Computed values

Si(001)-(2×1):H surface, apart from the reacting sites, reaction SiH3* → SiH* + H2(g) (elimination from an adsorbed fragment; the group's H leaves with one of its own H atoms) at the two atoms of one dimer (Si-SiH3 and Si-H), 2.36 nm² cell by r2SCAN+rVV10 (remark: not checked against measurements) -> activation energy barrier (Ea) 2.15 eV, activation energy of the reverse reaction starting from the adsorbed products 0.12 eV, Ea,overall incl. desorption (largest energy increase from any state to a later one) 2.15 eV
clean amorphous InGaZnO4 surface, In atom (bonded to 2 C and N, and to O of the surface) of intact adsorbed (3-dimethylaminopropyl)dimethylindium, coverage 0.86 per nm² by r2SCAN+rVV10 (remark: one small patch, and a learned potential made the glass; partly dissociated, with a bond stretched by over 18%; at best metastable, as a reacted form is lower) -> shortest In–C bond length 2.16 Å, longest In–C bond length 2.18 Å, internuclear distance of the indium-nitrogen bond 2.34 Å, adsorbate–surface In–O bond length 2.09 Å, z − z(top heavy atom of the adsorbate-free surface) 1.4 Å
splitting of chemisorbed SiCl4 into adsorbed SiCl3 and a chlorine adatom on Si-terminated Mo3Si(110) by RPBE//rev-vdW-DF2 (remark: not checked against measurements) -> reaction energy with each species adsorbed separately -0.78 eV
Pca2₁ HfO2 with 6.25% Sr on cation sites, compensated by vacancies on 3.12% of O sites, (111) film at 0% biaxial strain, one quasi-random Hf30Sr2O62 cell, single domain, axis 1 the long one and 3 along the polarization as counted from fluorite by r2SCAN meta-GGA (remark: not checked against measurements) -> e33 piezoelectric coefficient -1.24 C/m2, e31 piezoelectric coefficient -1.57 C/m2, e32 piezoelectric coefficient -1.65 C/m2, e15 piezoelectric coefficient -0.39 C/m2, e24 piezoelectric coefficient 0.45 C/m2
loss of F⁻ from SiHFBrI on gas-phase electron attachment to leave neutral SiHBrI by ωB97M-V//ωB97X-D3(BJ) (remark: not checked against measurements) -> reaction threshold energy from thermochemistry at 0 K 3.10 eV
sinoite (Si2N2O), C_N-V_N associate, charge +3, spin 1/2, about C1 symmetry, nucleus: C with 3 Si at 1.75 to 1.85 Å, part of the defect and with the most spin by HSE06 hybrid DFT -> isotropic ¹³C hyperfine coupling constant 74.4 MHz, dipolar ¹³C hyperfine coupling constant T (A∥ = a_iso + 2T) 68.7 MHz, site spin magnetisation (Voronoi-cell integration) 0.805 electrons, s-projected spin magnetization within the atom's PAW sphere 0.024 electrons, p contribution to the site's PAW-sphere spin magnetisation 0.387 electrons
amorphous SiO2 with 4.1 OH per nm², band of the Si-I stretch of I bonded to Si (mixed with the skeletal bend at SiH2 bonded to I and O; one mode per cell) at the reacting site after the step O-H* + SiH2I2 → O-SiH2I* + HI, 1.5 nm² cell by rev-vdW-DF2 (remark: one small patch, and a learned potential made the glass; the product may have lower forms) -> average bond length for the stretching mode 2.479 Å
Si vacancy with added H near the interface of HfO2/SiO2 on Si0.75Ge0.25(001) strained to Si, 3.1 Å into the Si0.75Ge0.25 from interface 1, the upper (001) face of Si0.75Ge0.25 against SiO2 by TASK (remark: one site in one model; shallow levels aren't counted; a charge that is stable in HSE06 wasn't tried in r2SCAN) -> lowest-energy charge state over the entire Si0.75Ge0.25 bandgap -4 e
the reaction Ti(C2H5)I3* → TiI3* + C2H5* on Al-terminated γ-TiAl(110) by harmonic transition-state theory on r2SCAN+rVV10//rev-vdW-DF2 (remark: the same calculation in rev-vdW-DF2 missed its lab check on barriers; the energy of spin polarization is rev-vdW-DF2's; the slab's lower magnetic state isn't used) -> base-10 logarithm of the forward reaction rate constant in s⁻¹ at 200 °C 8.1, base-10 logarithm of the forward reaction rate constant in s⁻¹ at 300 °C 9.0, base-10 logarithm of the forward reaction rate constant in s⁻¹ at 400 °C 9.7, lg(k_rev/s⁻¹) at 300 °C, site-normalised, unit coverages 9.4
a-HfO2 with a surface OH coverage of 6.7 per nm², reaction Hf(NMe2)4 → Hf(NMe2)3* + NMe2* (Hf(NMe2)4 = tetrakis(dimethylamido)hafnium), 1.19 nm² cell by rev-vdW-DF2//r2SCAN+rVV10 (remark: r2SCAN+rVV10 missed its lab check on barriers; one patch of a glass that a learned potential made) -> energy of the transition state with respect to the separated reactants -1.68 eV
HfSiO4 [I41/amd], interstitial H, in the lowest form on its migration path by HSE06 hybrid DFT (remark: not checked against measurements) -> charge-state +1 relaxation volume, Fermi level pinned to the valence band edge 1.9 Å³, ΔV_rel (q = +1, EF = EC) 5.8 Å³
GeSi3 [No. 115], Na_Ge, an ordered alloy by DD-RSH-CAM (remark: this method missed its lab check) -> donor level (+/0) above Ev 0.12 eV, donor level (+/0) below Ec 0.77 eV, acceptor level (0/−) above Ev 0.67 eV, acceptor level (0/−) below Ec 0.23 eV
gas-phase dissociative electron attachment e⁻ + Rh(acac)(CO) → Rh(CO)⁻ + acac, acac: acetylacetonato by ωB97M-V//ωB97X-D3(BJ) (remark: not checked against measurements) -> reaction threshold energy from thermochemistry at 0 K 2.47 eV
iPrOH adsorbed on Mo(110), with half a layer of O in threefold hollows (2×1), coverage 0.89 per nm², intact by r2SCAN+rVV10 -> minimum O-Mo distance between adsorbate O and surface Mo 2.35 Å, largest change in C-O bond length on adsorption 0.056 Å, largest change in O-H bond length on adsorption 0.013 Å, maximum adsorption-induced C–C bond length change -0.010 Å
adlayer of RuCp on Ru(10-15), 1.35 nm² cell by rev-vdW-DF2 (remark: a forced packing, past saturation) -> Φ at 5.2 adsorbates per nm² 4.04 eV, mean net charge per adsorbate from Bader analysis, coverage 5.2 per nm² -0.10 e
a-In-Ga-O (cation ratio In:Ga = 1:5), O atom (bonded to 3 In; 3.94 Å from the defect) at interstitial H (charge +1; as a hydroxyl; nearest metals Ga at 2.5 Å, Ga at 2.5 Å, Ga at 2.7 Å, Ga at 2.8 Å and Ga at 3.1 Å) by r2SCAN meta-GGA (remark: such values missed their lab check; a learned potential made the glass) -> ¹⁷O quadrupolar coupling constant C_Q 5.69 MHz, quadrupolar asymmetry parameter ηQ 0.42
4H-SiC [No. 186], P_Si-V_Si associate, 4H polytype, charge -3, on the Si site with 4 C at 1.88 to 1.89 Å and the Si site with 4 C at 1.89 to 1.90 Å, atom: C with 1 P at 1.69 Å and 2 Si at 1.81 Å, 1.7 Å from the defect by HSE06 ΔSCF on r2SCAN geometries (remark: such values missed their lab check) -> C 1s XPS chemical shift vs. the equivalent site in the defect-free crystal -2.14 eV, ΔEB(C 1s) relative to the perfect-crystal C site average -2.17 eV
Hf(OEt)4 adsorbed on amorphous Si3N4 with 4.3 NH2 and 4.3 NH per nm², coverage 0.43 per nm², intact by r2SCAN+rVV10 (remark: one small patch, and a learned potential made the glass; the surface is metastable, as it has a lower form) -> surface deformation energy 1.57 eV, adsorbate deformation energy 2.22 eV, ΔE_int of the deformed adsorbate and slab -6.02 eV, change in nonlocal dispersion energy on adsorption -0.87 eV
polycrystalline fcc Rh interconnect with a 1 nm non-conducting liner, trench twice as deep as wide, 295 K, diffuse walls, grains as long as the conductor is wide by r2SCAN + a Boltzmann-Landauer line model (remark: not checked against measurements; some of the line model's inputs missed their lab checks; the comparison may favor copper; the functionals differ widely on the bulk resistivity) -> ratio of its resistance to that of a Cu line with a 2 nm liner at 10 nm trench width 0.758, ratio of its resistance to that of a Cu line with a 2 nm liner at 20 nm trench width 1.23, ratio of its resistance to that of a Cu line with a 2 nm liner at 50 nm trench width 1.81
aqueous half-reaction [MoF4(H2O)2] + e⁻ ⇌ [MoF4(H2O)2]⁻ by ωB97M-V/SMD//B3LYP-D4 with no outer waters and a literature proton hydration energy (remark: this method missed its lab check; the method's mean absolute error on like measurements is 0.49 V; a structure keeps a stray imaginary mode) -> standard half-cell reduction potential versus SHE -0.17 V
surface reaction MoNBr(ads) → MoBr(ads) + N(ads) on the Mo/N termination of β-Mo2N(001) by rev-vdW-DF2 (remark: this method missed its lab check; the surface itself rearranges) -> barrier height from the adsorbed reactant to the transition state 0.79 eV
gas-phase dissociative ionization e⁻ + Ta(tBu)Cl4 → TaCl4 + tBu⁺ + 2 e⁻ by ωB97M-V//ωB97X-D3(BJ) (remark: not checked against measurements) -> reaction threshold energy from thermochemistry at 0 K 8.45 eV
the reaction Co(CH3C(O)CHC(CH2)O)* → Co* + CH3C(O)CHC(CH2)O* on Si-terminated CoSi2(111) by harmonic transition-state theory on RPBE//rev-vdW-DF2 (remark: the saddle has no imaginary mode on a rigid slab; the surface itself rearranges; the barrier may be too low, as DFT didn't follow the whole path) -> base-10 logarithm of the forward reaction rate constant in s⁻¹ at 200 °C 5.8, base-10 logarithm of the forward reaction rate constant in s⁻¹ at 300 °C 6.8, base-10 logarithm of the forward reaction rate constant in s⁻¹ at 400 °C 7.5, lg(k_rev/s⁻¹) at 300 °C, site-normalised, unit coverages 5.5
Nb [No. 229], Cr_Nb by RPBE (remark: it's magnetic in only some functionals) -> on-site magnetic moment of the Cr point defect, component along the net moment of the supercell 1.80 Bohr magnetons
bare TiN(100), reaction AlMe3 → C3H8Al* + H* (by C-H scission, with the H going to the surface's N; AlMe3 = trimethylaluminium), 1.16 nm² cell by optB88-vdW//r2SCAN+rVV10 (remark: not checked against measurements; the product is barely a minimum) -> reaction energy with the products still adsorbed, referenced to the separated reactants -0.41 eV
a-In2O3, O atom (bonded to 3 In at 2.05 to 2.09 Å) (the higher in coupling of 2 such), defect-free, quenched sample 2 by HSE06 on r2SCAN geometries (remark: such values missed their lab check; a learned potential made the glass) -> ¹⁷O quadrupolar coupling constant C_Q 6.19 MHz
near-interfacial V_O defect with one F atom added, a-HfO2 on a-InGaZn4O7, 0.2 Å into the amorphous HfO2 from interface 1 by HSE06 hybrid DFT (remark: one site in one model; includes a wider rearrangement of the stack; not checked against measurements) -> energy released on binding a free F atom, with the defect in charge state +1 both before and after 6.04 eV
interstitial H near the interface of SiO2 on Si(111), 2.5 Å into the Si from interface 2, bonded to 2 Si at charge +1, bonded to 1 Si at charge -1 by r2SCAN meta-GGA (remark: one site in one model; shallow levels aren't counted) -> q(EF = E_VBM), Si 1 e, equilibrium charge state at EF = EC in Si -1 e
gas-phase dissociative ionization e⁻ + AlMe2Et → AlMe2⁺ + C2H5 + 2 e⁻ by PBE0-D3(BJ)//ωB97X-D3(BJ) (remark: not checked against measurements) -> reaction threshold energy from thermochemistry at 0 K 9.30 eV
aqueous [FeCl2(H2O)4], octahedral, quintet by ωB97M-V/SMD//B3LYP-D4 with 12 explicit outer waters -> total IAO charge of the explicit outer hydration shell 0.12 e
interstitial molecular O2 in amorphous indium gallium oxide (In:Ga = 2:1), mean over sites beside voids by HSE06 hybrid DFT (remark: a learned potential made the glass; not checked against measurements, and a related check on crystals missed) -> effective correlation energy U_eff 0.41 eV
cleavage of the Si(SH)–H bond in gas-phase SiH(SH) by PBE0-D3(BJ)//ωB97X-D3(BJ) (remark: not checked against measurements) -> bond dissociation energy (BDE) at 0 K 3.03 eV